Calculations on orthorhombic PuPd (Pnma, #62) with PET-OMat-S (machine-learned potential) yield a Voigt–Reuss–Hill shear modulus of 15.88 GPa, a VRH Young's modulus of 44.39 GPa, a ν_VRH of 0.397, a vL (polycrystal) of 2.716 km s⁻¹, a transverse acoustic velocity vT in polycrystalline form of 1.121 km s⁻¹ and a θD from the mean sound velocity of 132.8 K.
Calculations on monoclinic LiRhSi₂ (P2₁/m, #11) with PET-OMat-S (machine-learned potential) (remark: doubtful) yield a Voigt–Reuss–Hill shear modulus of 26.95 GPa, a VRH Young's modulus of 73.46 GPa, a ν_VRH of 0.363, a vL (polycrystal) of 5.100 km s⁻¹, a transverse acoustic velocity vT in polycrystalline form of 2.367 km s⁻¹ and a θD from the mean sound velocity of 326.8 K.
With SevenNet-0 (machine-learned potential), we obtain for orthorhombic ZrTiNi₂Ge₂ (Pmn2₁, #31) a Voigt–Reuss–Hill shear modulus of 40.46 GPa, a VRH Young's modulus of 111.5 GPa, a ν_VRH of 0.378, a vL (polycrystal) of 5.263 km s⁻¹, a transverse acoustic velocity vT in polycrystalline form of 2.333 km s⁻¹ and a θD from the mean sound velocity of 318.1 K.
With EAM (force field), we obtain for tetragonal Fe₃CoPdNi (P4mm, #99) (remark: doubtful: it relaxed to a cell whose proportions differ from the given one's by over 8%) a Voigt–Reuss–Hill shear modulus of 54.39 GPa, a VRH Young's modulus of 146.9 GPa, a single-crystal elastic constant C11 of 195.1 GPa, a single-crystal elastic constant C12 of 153.8 GPa, a single-crystal elastic constant C13 of 150.9 GPa and a single-crystal elastic constant C33 of 176.7 GPa.
Calculations on tetragonal CrMnPd₆ (P4/mmm, #123) with PET-OMat-S (machine-learned potential) yield a Voigt–Reuss–Hill shear modulus of 58.16 GPa, a VRH Young's modulus of 151.5 GPa, a single-crystal elastic constant C11 of 169.3 GPa, a single-crystal elastic constant C12 of 106.5 GPa, a single-crystal elastic constant C13 of 106.2 GPa and a single-crystal elastic constant C33 of 173.1 GPa.
Calculations on orthorhombic Y₂TaCo₂ (Immm, #71) with SevenNet-0 (machine-learned potential) yield a Voigt–Reuss–Hill shear modulus of 23.25 GPa, a VRH Young's modulus of 64.98 GPa, a ν_VRH of 0.397, a vL (polycrystal) of 4.066 km s⁻¹, a transverse acoustic velocity vT in polycrystalline form of 1.679 km s⁻¹ and a θD from the mean sound velocity of 211.3 K.
Calculations on orthorhombic TaTiV₅Pd (Immm, #71) with PET-OMat-S (machine-learned potential) yield a Voigt–Reuss–Hill shear modulus of 39.08 GPa, a VRH Young's modulus of 108.9 GPa, a ν_VRH of 0.393, a vL (polycrystal) of 5.140 km s⁻¹, a transverse acoustic velocity vT in polycrystalline form of 2.159 km s⁻¹ and a θD from the mean sound velocity of 297.4 K.
With PET-OMAD-S (machine-learned potential), we obtain for orthorhombic WZnAl₂ (Pmm2, #25) a Voigt–Reuss–Hill shear modulus of 71.83 GPa, a VRH Young's modulus of 183.2 GPa, a ΔE relative to I4/mmm of 95.68 meV per atom, a ν_VRH of 0.275, a vL (polycrystal) of 5.234 km s⁻¹ and a transverse acoustic velocity vT in polycrystalline form of 2.915 km s⁻¹.
Calculations on CdHgZn3S5 (R3m) with MACE-MPA-0 (machine-learned potential) yield a Voigt–Reuss–Hill shear modulus of 22.11 GPa, a VRH Young's modulus of 58.99 GPa, a single-crystal elastic constant C11 of 91.74 GPa, a single-crystal elastic constant C12 of 39.38 GPa, a single-crystal elastic constant C13 of 39.14 GPa and a single-crystal elastic constant C33 of 117.4 GPa.
Calculations on RbCoCrF6 (P312) with PET-OMat-S (machine-learned potential) yield a Voigt–Reuss–Hill shear modulus of 15.10 GPa, a VRH Young's modulus of 39.59 GPa, a single-crystal elastic constant C11 of 71.44 GPa, a single-crystal elastic constant C12 of 35.83 GPa, a single-crystal elastic constant C13 of 20.23 GPa and a single-crystal elastic constant C33 of 39.50 GPa.
With MACE-MPA-0 (machine-learned potential), we obtain for tetragonal ScNb₄Fe₅ (P4/mmm, #123) a Voigt–Reuss–Hill shear modulus of 63.60 GPa, a VRH Young's modulus of 168.1 GPa, a single-crystal elastic constant C11 of 250.8 GPa, a single-crystal elastic constant C12 of 121.8 GPa, a single-crystal elastic constant C13 of 112.1 GPa and a single-crystal elastic constant C33 of 224.7 GPa.
With r2SCAN+D3(BJ), we obtain for HfSe2 (Pnma) a Voigt–Reuss–Hill shear modulus of 27.94 GPa, a VRH Young's modulus of 75.95 GPa, a ν_VRH of 0.359, a vL (polycrystal) of 3.728 km s⁻¹ and a transverse acoustic velocity vT in polycrystalline form of 1.749 km s⁻¹.
With GGA-PBEsol, we obtain for tetragonal Cd₄SSeTe₂ (P4̄m2, #115) a Voigt–Reuss–Hill shear modulus of 14.63 GPa, a VRH Young's modulus of 39.82 GPa, a single-crystal elastic constant C11 of 73.32 GPa, a single-crystal elastic constant C12 of 29.42 GPa and a single-crystal elastic constant C13 of 41.59 GPa.
With PET-OMat-S (machine-learned potential), we obtain for B4N3P (Amm2) a Voigt–Reuss–Hill shear modulus of 224.3 GPa, a VRH Young's modulus of 524.4 GPa, a ν_VRH of 0.169, a HV (empirical estimate) of 33.86 GPa, a vL (polycrystal) of 13.12 km s⁻¹ and a transverse acoustic velocity vT in polycrystalline form of 8.281 km s⁻¹.
With SevenNet-l3i5 (machine-learned potential), we obtain for tetragonal BaCuPSe₄ (I4̄, #82) a Voigt–Reuss–Hill shear modulus of 5.83 GPa, a VRH Young's modulus of 16.28 GPa, a single-crystal elastic constant C11 of 47.79 GPa, a single-crystal elastic constant C12 of 27.21 GPa, a single-crystal elastic constant C13 of 23.24 GPa and a single-crystal elastic constant C33 of 22.74 GPa.
Calculations on tetragonal Fe₂PtMnNi₄ (P4/mmm, #123) with MACE-MPA-0 (machine-learned potential) yield a Voigt–Reuss–Hill shear modulus of 85.86 GPa, a VRH Young's modulus of 222.8 GPa, a single-crystal elastic constant C11 of 242.9 GPa, a single-crystal elastic constant C12 of 144.7 GPa, a single-crystal elastic constant C13 of 151.6 GPa and a single-crystal elastic constant C33 of 271.1 GPa.
With r²SCAN, we obtain for hexagonal CsScS₂ (P6₃/mmc, #194) (lattice fixed to that of CsTmS₂) a Voigt–Reuss–Hill shear modulus of 23.63 GPa, a VRH Young's modulus of 57.39 GPa, a single-crystal elastic constant C11 of 65.57 GPa, a single-crystal elastic constant C12 of 18.43 GPa and a single-crystal elastic constant C13 of 14.01 GPa.
With PET-OMAD-S (machine-learned potential), we obtain for tetragonal PbHg₄S₃Se₂ (I4mm, #107) a Voigt–Reuss–Hill shear modulus of 21.59 GPa, a VRH Young's modulus of 58.03 GPa, a single-crystal elastic constant C11 of 84.35 GPa, a single-crystal elastic constant C12 of 48.66 GPa, a single-crystal elastic constant C13 of 44.07 GPa and a single-crystal elastic constant C33 of 121.4 GPa.
With PET-OMAD-S (machine-learned potential), we obtain for SrCuGe3 (I4mm) a Voigt–Reuss–Hill shear modulus of 26.44 GPa, a VRH Young's modulus of 70.07 GPa, a single-crystal elastic constant C11 of 88.95 GPa, a single-crystal elastic constant C12 of 61.97 GPa, a single-crystal elastic constant C13 of 47.51 GPa and a single-crystal elastic constant C33 of 109.6 GPa.
With PET-OMat-S (machine-learned potential), we obtain for W2Co3Al (P4/mmm) a Voigt–Reuss–Hill shear modulus of 125.1 GPa, a VRH Young's modulus of 318.6 GPa, a single-crystal elastic constant C11 of 434.6 GPa, a single-crystal elastic constant C12 of 122.7 GPa, a single-crystal elastic constant C13 of 164.9 GPa and a single-crystal elastic constant C33 of 344.4 GPa.
Calculations on hexagonal ScCo₅ (P6/mmm, #191) with MACE-MPA-0 (machine-learned potential) yield a Voigt–Reuss–Hill shear modulus of 67.51 GPa, a VRH Young's modulus of 178.7 GPa, a single-crystal elastic constant C11 of 253.5 GPa, a single-crystal elastic constant C12 of 121.0 GPa, a single-crystal elastic constant C13 of 116.6 GPa and a single-crystal elastic constant C33 of 304.8 GPa.
With PET-OMAD-S (machine-learned potential), we obtain for monoclinic Ta₃Si₄Ge₂ (C2, #5) a Voigt–Reuss–Hill shear modulus of 120.8 GPa, a VRH Young's modulus of 294.1 GPa, a ν_VRH of 0.217, a vL (polycrystal) of 5.791 km s⁻¹, a transverse acoustic velocity vT in polycrystalline form of 3.481 km s⁻¹ and a θD from the mean sound velocity of 466.7 K.
With r²SCAN, we obtain for tetragonal NbFeIr₂ (P4/mmm, #123) (remark: doubtful) a Voigt–Reuss–Hill shear modulus of 118.2 GPa, a VRH Young's modulus of 308.1 GPa, a single-crystal elastic constant C11 of 342.7 GPa, a single-crystal elastic constant C12 of 187.2 GPa, a single-crystal elastic constant C13 of 223.0 GPa and a single-crystal elastic constant C33 of 415.0 GPa.
Calculations on monoclinic YLuCd₂P₂O₂ (P2/m, #10) with MACE-MPA-0+D3(BJ) (machine-learned potential) yield a Voigt–Reuss–Hill shear modulus of 44.57 GPa, a VRH Young's modulus of 118.4 GPa, a ν_VRH of 0.328, a vL (polycrystal) of 5.055 km s⁻¹, a transverse acoustic velocity vT in polycrystalline form of 2.558 km s⁻¹ and a θD from the mean sound velocity of 327.3 K.